Simulation summary

When PtGaSn in F-43m is calculated with DFT-r2SCAN, the density is 10.62 g/cm³, the E_compound − E_competing phases is -6 meV atom⁻¹, the cohesion energy is 4.47 eV per atom and the DOS at EF is 0.30 per eV per atom.

When tetragonal β-bismuth sesquioxide is calculated with DFT-r2SCAN, the density is 8.87 g/cm³, the E_compound − E_competing phases is 10 meV atom⁻¹ and the cohesion energy is 3.86 eV per atom. When Bi2O3 (P-421c) is measured, the density is 9.14 g/cm³ (β, tetragonal). When Bi2O3 (P21/c) is measured, the cohesive energy is 1735.6 kJ/mol (298 K, enthalpy of atomisation at 298.15 K).

We ran r2SCAN+rVV10 on SrAu2F8 in P4/nnc and found that its density is 6.47 g/cm³, its E_compound − E_competing phases is 26 meV atom⁻¹ and its cohesion energy is 3.59 eV per atom.

We ran r2SCAN+U on Ba2NiPtO6 in P2_1/m (treated as non-magnetic) and found that its density is 7.19 g/cm³.

We ran r2SCAN+rVV10 on β′-diarsenic tritelluride and found that its density is 6.18 g/cm³, its E_compound − E_competing phases is 16 meV atom⁻¹ and its cohesion energy is 2.72 eV per atom. As measured, As2Te3 (C2/m) has a cohesive energy of 2.64 eV per atom (heats of formation). As measured, As2Te3 (monoclinic, C2/m) has a density of 6.25 g/cm³.

We ran DFT-r2SCAN on La17ScZn18Si18 in P-6m2 and found that its density is 5.63 g/cm³, its E_compound − E_competing phases is 18 meV atom⁻¹, its cohesion energy is 4.06 eV per atom and its DOS at EF is 0.52 per eV per atom.

We ran DFT-r2SCAN on Ag2TiTeO6 in R3 and found that its density is 6.15 g/cm³, its E_compound − E_competing phases is -3 meV atom⁻¹ and its cohesion energy is 4.45 eV per atom.

We ran DFT-r2SCAN on calcium diazide in Fddd and found that its density is 2.24 g/cm³, its E_compound − E_competing phases is 86 meV atom⁻¹ and its cohesion energy is 4.60 eV per atom. Experiment gives Ca(N3)2 (Fddd) a density of 2.2 g/cm³.

When CaSnAs2 in I-42d is calculated with DFT-r2SCAN, the density is 4.30 g/cm³, the E_compound − E_competing phases is 102 meV atom⁻¹ and the cohesion energy is 3.37 eV per atom.

We ran DFT-PBEsol on BaNbCN in P4/nmm and found that its density is 6.23 g/cm³, its E_compound − E_competing phases is 88 meV atom⁻¹ and its DOS at EF is 0.10 per eV per atom.

When lithium selenoindate in R-3m is calculated with r2SCAN+rVV10, the density is 5.44 g/cm³ and the cohesion energy is 3.41 eV per atom. Experiment gives LiInSe2 (orthorhombic, Pna21) a density of 4.47 g/cm³.

When Cs2Ca2BiSb in P2_1/m is calculated with r2SCAN+rVV10, the density is 4.69 g/cm³, the E_compound − E_competing phases is 53 meV atom⁻¹ and the cohesion energy is 2.81 eV per atom.

We ran DFT-r2SCAN on CaAl2C2 in P-3m1 and found that its density is 3.03 g/cm³, its E_compound − E_competing phases is -90 meV atom⁻¹ and its cohesion energy is 5.26 eV per atom.

We ran DFT-r2SCAN on NaGaTe2 in I-42d and found that its density is 4.27 g/cm³, its E_compound − E_competing phases is 5 meV atom⁻¹ and its cohesion energy is 2.83 eV per atom.

We ran DFT-r2SCAN on Pd5S in I4/m and found that its density is 9.94 g/cm³, its E_compound − E_competing phases is 60 meV atom⁻¹, its cohesion energy is 4.03 eV per atom and its DOS at EF is 0.47 per eV per atom.

When Ru3Zn2Si in P-3m1 is calculated with DFT-r2SCAN, the density is 9.84 g/cm³, the E_compound − E_competing phases is 96 meV atom⁻¹, the cohesion energy is 4.63 eV per atom and the DOS at EF is 0.77 per eV per atom.

We ran DFT-r2SCAN on Zr8ON8 in P3m1 and found that its density is 6.86 g/cm³, its cohesion energy is 7.05 eV per atom and its DOS at EF is 0.212 per eV per atom.

When Sc2Co3Ge in P6_3/mmc is calculated with DFT-r2SCAN, the density is 6.51 g/cm³, the E_compound − E_competing phases is 15 meV atom⁻¹, the cohesion energy is 4.82 eV per atom and the DOS at EF is 0.51 per eV per atom.

We ran r2SCAN+rVV10 on CsVO2Cl2 in Pnma and found that its density is 3.31 g/cm³, its E_compound − E_competing phases is 16 meV atom⁻¹ and its cohesion energy is 4.56 eV per atom.

We ran DFT-r2SCAN on In2Ti2Mo2N3 in R-3m and found that its density is 7.77 g/cm³, its E_compound − E_competing phases is 115 meV atom⁻¹, its cohesion energy is 5.31 eV per atom and its DOS at EF is 0.37 per eV per atom.

We ran DFT-r2SCAN on 1T-Sc2CCl2 and found that its density is 3.06 g/cm³ and its cohesion energy is 5.48 eV per atom.

When zirconium silicon sulfide in P4/nmm is calculated with DFT-r2SCAN, the density is 4.90 g/cm³, the E_compound − E_competing phases is -101 meV atom⁻¹, the cohesion energy is 5.79 eV per atom and the DOS at EF is 0.12 per eV per atom. Experimentally, it has a density of 4.91 g/cm³ (tetragonal, directly measured density).

We ran DFT-r2SCAN on Sr2HgGa in Fm-3m and found that its density is 6.10 g/cm³, its cohesion energy is 2.22 eV per atom and its DOS at EF is 0.74 per eV per atom.

We ran DFT-r2SCAN on NaCd2GaTe4 in Pmn2_1 and found that its density is 4.92 g/cm³, its E_compound − E_competing phases is 16 meV atom⁻¹ and its cohesion energy is 2.52 eV per atom.

We ran DFT-r2SCAN on ZnAlON in P21/c and found that its density is 4.43 g/cm³, its E_compound − E_competing phases is 44 meV atom⁻¹ and its cohesion energy is 4.82 eV per atom.

When Ba3Ga2N4 in Pnna is calculated with DFT-r2SCAN, the density is 6.15 g/cm³, the E_compound − E_competing phases is -21 meV atom⁻¹ and the cohesion energy is 4.16 eV per atom. Experimentally, it has a density of 6.148 g/cm³ (orthorhombic, calculated from X-ray cell).

We ran vdW-DF-cx on RbSi3BP4 in P2_1/m and found that its density is 2.53 g/cm³ and its E_compound − E_competing phases is 47 meV atom⁻¹.

When PtAsP in P2_13 is calculated with DFT-r2SCAN, the density is 9.91 g/cm³, the E_compound − E_competing phases is 17 meV atom⁻¹ and the cohesion energy is 4.65 eV per atom.

We ran DFT-r2SCAN on CaPd3Se4 in Pm-3n and found that its density is 6.56 g/cm³, its E_compound − E_competing phases is 63 meV atom⁻¹, its cohesion energy is 3.87 eV per atom and its DOS at EF is 0.06 per eV per atom.

We ran DFT-r2SCAN on Zr3Pt in Pm-3n and found that its density is 9.66 g/cm³, its cohesion energy is 6.29 eV per atom and its DOS at EF is 1.209 per eV per atom.

We ran DFT-r2SCAN on Ac2Si2S7 in P21/c and found that its density is 4.58 g/cm³, its E_compound − E_competing phases is 10 meV atom⁻¹ and its cohesion energy is 5.00 eV per atom.

We ran r2SCAN+rVV10 on BaCaY2F10 in Cmc21 and found that its density is 4.74 g/cm³, its E_compound − E_competing phases is 21 meV atom⁻¹ and its cohesion energy is 5.99 eV per atom.